* gaseous H2O, name: water: binary-encounter-Bethe (BEB) theory on Hartree-Fock orbitals with an ωB97M-V threshold (remark: not checked against measurements) total ionization cross section at an incident electron energy of 15 eV 0.119 Å², total ionization cross section at an incident electron energy of 20 eV 0.503 Å², total ionization cross section at an incident electron energy of 30 eV 1.27 Å², total ionization cross section at an incident electron energy of 50 eV 2.01 Å², total ionization cross section at an incident electron energy of 70 eV 2.28 Å², total ionization cross section at an incident electron energy of 100 eV 2.36 Å²
* gaseous SiF3(OMe), name: trifluoro(methoxy)silane: binary-encounter-Bethe (BEB) theory on Hartree-Fock orbitals with an ωB97M-V threshold (remark: not checked against measurements) total ionization cross section at an incident electron energy of 15 eV 0.222 Å², total ionization cross section at an incident electron energy of 20 eV 1.02 Å², total ionization cross section at an incident electron energy of 30 eV 3.72 Å², total ionization cross section at an incident electron energy of 50 eV 6.75 Å², total ionization cross section at an incident electron energy of 70 eV 8.00 Å², total ionization cross section at an incident electron energy of 100 eV 8.53 Å²
* gaseous GeHFCl2, name: dichlorofluorogermane: binary-encounter-Bethe (BEB) theory on Hartree-Fock orbitals with an ωB97M-V threshold (remark: not checked against measurements) total ionization cross section at an incident electron energy of 15 eV 0.647 Å², total ionization cross section at an incident electron energy of 20 eV 2.78 Å², total ionization cross section at an incident electron energy of 30 eV 6.04 Å², total ionization cross section at an incident electron energy of 50 eV 8.88 Å², total ionization cross section at an incident electron energy of 70 eV 9.58 Å², total ionization cross section at an incident electron energy of 100 eV 9.43 Å²
* gaseous CrF4, name: chromium tetrafluoride: binary-encounter-Bethe (BEB) theory on Hartree-Fock orbitals with an ωB97M-V threshold (remark: not checked against measurements; its ionization threshold is unsure; Hartree-Fock's electronic state may differ from DFT's) total ionization cross section at an incident electron energy of 15 eV 0.0759 Å², total ionization cross section at an incident electron energy of 20 eV 0.369 Å², total ionization cross section at an incident electron energy of 30 eV 2.24 Å², total ionization cross section at an incident electron energy of 50 eV 4.49 Å², total ionization cross section at an incident electron energy of 70 eV 5.57 Å², total ionization cross section at an incident electron energy of 100 eV 6.22 Å²
* gaseous NHF, name: fluorohydridonitrogen: binary-encounter-Bethe (BEB) theory on Hartree-Fock orbitals with an ωB97M-V threshold (remark: not checked against measurements) total ionization cross section at an incident electron energy of 15 eV 0.107 Å², total ionization cross section at an incident electron energy of 20 eV 0.453 Å², total ionization cross section at an incident electron energy of 30 eV 1.35 Å², total ionization cross section at an incident electron energy of 50 eV 2.37 Å², total ionization cross section at an incident electron energy of 70 eV 2.80 Å², total ionization cross section at an incident electron energy of 100 eV 2.98 Å²
* gaseous BO2, name: boron dioxide: binary-encounter-Bethe (BEB) theory on Hartree-Fock orbitals with an ωB97M-V threshold (remark: not checked against measurements) total ionization cross section at an incident electron energy of 15 eV 0.0779 Å², total ionization cross section at an incident electron energy of 20 eV 0.546 Å², total ionization cross section at an incident electron energy of 30 eV 1.78 Å², total ionization cross section at an incident electron energy of 50 eV 3.05 Å², total ionization cross section at an incident electron energy of 70 eV 3.54 Å², total ionization cross section at an incident electron energy of 100 eV 3.72 Å²
* gaseous (CF3)2CHOH, name: hexafluoroisopropanol: binary-encounter-Bethe (BEB) theory on Hartree-Fock orbitals with an ωB97M-V threshold (remark: not checked against measurements) total ionization cross section at an incident electron energy of 15 eV 0.148 Å², total ionization cross section at an incident electron energy of 20 eV 0.817 Å², total ionization cross section at an incident electron energy of 30 eV 3.97 Å², total ionization cross section at an incident electron energy of 50 eV 8.17 Å², total ionization cross section at an incident electron energy of 70 eV 10.1 Å², total ionization cross section at an incident electron energy of 100 eV 11.2 Å²
* gaseous SO2F2, name: sulfuryl fluoride: binary-encounter-Bethe (BEB) theory on Hartree-Fock orbitals with an ωB97M-V threshold (remark: not checked against measurements) total ionization cross section at an incident electron energy of 15 eV 0.0634 Å², total ionization cross section at an incident electron energy of 20 eV 0.581 Å², total ionization cross section at an incident electron energy of 30 eV 2.35 Å², total ionization cross section at an incident electron energy of 50 eV 4.60 Å², total ionization cross section at an incident electron energy of 70 eV 5.63 Å², total ionization cross section at an incident electron energy of 100 eV 6.14 Å²
* gaseous WF5Cl, name: chloropentafluorotungsten: binary-encounter-Bethe (BEB) theory on Hartree-Fock orbitals with an ωB97M-V threshold (remark: not checked against measurements; Hartree-Fock's electronic state may differ from DFT's) total ionization cross section at an incident electron energy of 15 eV 0.318 Å², total ionization cross section at an incident electron energy of 20 eV 1.33 Å², total ionization cross section at an incident electron energy of 30 eV 4.49 Å², total ionization cross section at an incident electron energy of 50 eV 8.07 Å², total ionization cross section at an incident electron energy of 70 eV 9.57 Å², total ionization cross section at an incident electron energy of 100 eV 10.3 Å²
* gaseous CrOF4, name: tetrafluorooxochromium: binary-encounter-Bethe (BEB) theory on Hartree-Fock orbitals with an ωB97M-V threshold (remark: not checked against measurements; its ionization threshold is unsure; Hartree-Fock's electronic state may differ from DFT's) total ionization cross section at an incident electron energy of 15 eV 0.0498 Å², total ionization cross section at an incident electron energy of 20 eV 0.631 Å², total ionization cross section at an incident electron energy of 30 eV 2.89 Å², total ionization cross section at an incident electron energy of 50 eV 5.61 Å², total ionization cross section at an incident electron energy of 70 eV 6.88 Å², total ionization cross section at an incident electron energy of 100 eV 7.61 Å²
* gaseous SF3Cl, name: chlorotrifluorosulfur: binary-encounter-Bethe (BEB) theory on Hartree-Fock orbitals with an ωB97M-V threshold (remark: not checked against measurements) total ionization cross section at an incident electron energy of 15 eV 0.260 Å², total ionization cross section at an incident electron energy of 20 eV 1.31 Å², total ionization cross section at an incident electron energy of 30 eV 3.77 Å², total ionization cross section at an incident electron energy of 50 eV 6.52 Å², total ionization cross section at an incident electron energy of 70 eV 7.60 Å², total ionization cross section at an incident electron energy of 100 eV 8.00 Å²
* gaseous PO2H, name: hydridodioxophosphorus: binary-encounter-Bethe (BEB) theory on Hartree-Fock orbitals with an ωB97M-V threshold (remark: not checked against measurements) total ionization cross section at an incident electron energy of 15 eV 0.165 Å², total ionization cross section at an incident electron energy of 20 eV 1.06 Å², total ionization cross section at an incident electron energy of 30 eV 2.83 Å², total ionization cross section at an incident electron energy of 50 eV 4.57 Å², total ionization cross section at an incident electron energy of 70 eV 5.19 Å², total ionization cross section at an incident electron energy of 100 eV 5.33 Å²
* gaseous GeO2, name: germanium dioxide: binary-encounter-Bethe (BEB) theory on Hartree-Fock orbitals with an ωB97M-V threshold (remark: not checked against measurements) total ionization cross section at an incident electron energy of 15 eV 0.390 Å², total ionization cross section at an incident electron energy of 20 eV 1.58 Å², total ionization cross section at an incident electron energy of 30 eV 3.37 Å², total ionization cross section at an incident electron energy of 50 eV 4.98 Å², total ionization cross section at an incident electron energy of 70 eV 5.50 Å², total ionization cross section at an incident electron energy of 100 eV 5.55 Å²
* gaseous SOF2, name: thionyl fluoride: binary-encounter-Bethe (BEB) theory on Hartree-Fock orbitals with an ωB97M-V threshold (remark: not checked against measurements) total ionization cross section at an incident electron energy of 15 eV 0.134 Å², total ionization cross section at an incident electron energy of 20 eV 0.673 Å², total ionization cross section at an incident electron energy of 30 eV 2.30 Å², total ionization cross section at an incident electron energy of 50 eV 4.23 Å², total ionization cross section at an incident electron energy of 70 eV 5.07 Å², total ionization cross section at an incident electron energy of 100 eV 5.46 Å²
* gaseous RuO3F2, name: difluorotrioxoruthenium: binary-encounter-Bethe (BEB) theory on Hartree-Fock orbitals with an ωB97M-V threshold (remark: not checked against measurements; its ionization threshold is unsure; Hartree-Fock's electronic state may differ from DFT's; spin-contaminated) total ionization cross section at an incident electron energy of 15 eV 0.0344 Å², total ionization cross section at an incident electron energy of 20 eV 0.787 Å², total ionization cross section at an incident electron energy of 30 eV 3.34 Å², total ionization cross section at an incident electron energy of 50 eV 6.37 Å², total ionization cross section at an incident electron energy of 70 eV 7.72 Å², total ionization cross section at an incident electron energy of 100 eV 8.44 Å²
* gaseous TaF3Cl2, name: dichlorotrifluorotantalum: binary-encounter-Bethe (BEB) theory on Hartree-Fock orbitals with an ωB97M-V threshold (remark: not checked against measurements; Hartree-Fock's electronic state may differ from DFT's) total ionization cross section at an incident electron energy of 15 eV 0.476 Å², total ionization cross section at an incident electron energy of 20 eV 2.40 Å², total ionization cross section at an incident electron energy of 30 eV 6.18 Å², total ionization cross section at an incident electron energy of 50 eV 9.82 Å², total ionization cross section at an incident electron energy of 70 eV 11.1 Å², total ionization cross section at an incident electron energy of 100 eV 11.4 Å²
* gaseous C4F10, name: decafluorobutane: binary-encounter-Bethe (BEB) theory on Hartree-Fock orbitals with an ωB97M-V threshold (remark: not checked against measurements; its ionization threshold is unsure) total ionization cross section at an incident electron energy of 15 eV 0.0850 Å², total ionization cross section at an incident electron energy of 20 eV 0.514 Å², total ionization cross section at an incident electron energy of 30 eV 4.12 Å², total ionization cross section at an incident electron energy of 50 eV 9.45 Å², total ionization cross section at an incident electron energy of 70 eV 12.1 Å², total ionization cross section at an incident electron energy of 100 eV 13.7 Å²
* gaseous TeOF3, name: trifluorooxotellurium: binary-encounter-Bethe (BEB) theory on Hartree-Fock orbitals with an ωB97M-V threshold (remark: not checked against measurements) total ionization cross section at an incident electron energy of 15 eV 0.104 Å², total ionization cross section at an incident electron energy of 20 eV 0.791 Å², total ionization cross section at an incident electron energy of 30 eV 3.04 Å², total ionization cross section at an incident electron energy of 50 eV 5.56 Å², total ionization cross section at an incident electron energy of 70 eV 6.65 Å², total ionization cross section at an incident electron energy of 100 eV 7.14 Å²
* gaseous CrO3, name: chromium trioxide: binary-encounter-Bethe (BEB) theory on Hartree-Fock orbitals with an ωB97M-V threshold (remark: not checked against measurements; its ionization threshold is unsure; Hartree-Fock's electronic state may differ from DFT's) total ionization cross section at an incident electron energy of 15 eV 0.236 Å², total ionization cross section at an incident electron energy of 20 eV 1.30 Å², total ionization cross section at an incident electron energy of 30 eV 3.33 Å², total ionization cross section at an incident electron energy of 50 eV 5.40 Å², total ionization cross section at an incident electron energy of 70 eV 6.21 Å², total ionization cross section at an incident electron energy of 100 eV 6.56 Å²
* gaseous GeF4(OH2), name: aquatetrafluorogermanium: binary-encounter-Bethe (BEB) theory on Hartree-Fock orbitals with an ωB97M-V threshold (remark: not checked against measurements) total ionization cross section at an incident electron energy of 15 eV 0.0382 Å², total ionization cross section at an incident electron energy of 20 eV 0.609 Å², total ionization cross section at an incident electron energy of 30 eV 3.12 Å², total ionization cross section at an incident electron energy of 50 eV 6.04 Å², total ionization cross section at an incident electron energy of 70 eV 7.36 Å², total ionization cross section at an incident electron energy of 100 eV 8.02 Å²
* gaseous CuF2, name: copper difluoride: binary-encounter-Bethe (BEB) theory on Hartree-Fock orbitals with an ωB97M-V threshold (remark: not checked against measurements; Hartree-Fock's electronic state may differ from DFT's) total ionization cross section at an incident electron energy of 15 eV 0.115 Å², total ionization cross section at an incident electron energy of 20 eV 0.747 Å², total ionization cross section at an incident electron energy of 30 eV 2.15 Å², total ionization cross section at an incident electron energy of 50 eV 3.74 Å², total ionization cross section at an incident electron energy of 70 eV 4.46 Å², total ionization cross section at an incident electron energy of 100 eV 4.86 Å²
* gaseous B(O)Me, name: methyloxoboron: binary-encounter-Bethe (BEB) theory on Hartree-Fock orbitals with an ωB97M-V threshold (remark: not checked against measurements) total ionization cross section at an incident electron energy of 15 eV 0.295 Å², total ionization cross section at an incident electron energy of 20 eV 1.39 Å², total ionization cross section at an incident electron energy of 30 eV 3.31 Å², total ionization cross section at an incident electron energy of 50 eV 5.08 Å², total ionization cross section at an incident electron energy of 70 eV 5.60 Å², total ionization cross section at an incident electron energy of 100 eV 5.61 Å²
* gaseous SiHF3, name: trifluorosilane: binary-encounter-Bethe (BEB) theory on Hartree-Fock orbitals with an ωB97M-V threshold (remark: not checked against measurements) total ionization cross section at an incident electron energy of 15 eV 0.0347 Å², total ionization cross section at an incident electron energy of 20 eV 0.415 Å², total ionization cross section at an incident electron energy of 30 eV 2.07 Å², total ionization cross section at an incident electron energy of 50 eV 3.96 Å², total ionization cross section at an incident electron energy of 70 eV 4.79 Å², total ionization cross section at an incident electron energy of 100 eV 5.18 Å²
* gaseous SiF2(OH)2, name: difluorodihydroxysilane: binary-encounter-Bethe (BEB) theory on Hartree-Fock orbitals with an ωB97M-V threshold (remark: not checked against measurements) total ionization cross section at an incident electron energy of 15 eV 0.0911 Å², total ionization cross section at an incident electron energy of 20 eV 0.839 Å², total ionization cross section at an incident electron energy of 30 eV 3.11 Å², total ionization cross section at an incident electron energy of 50 eV 5.63 Å², total ionization cross section at an incident electron energy of 70 eV 6.70 Å², total ionization cross section at an incident electron energy of 100 eV 7.17 Å²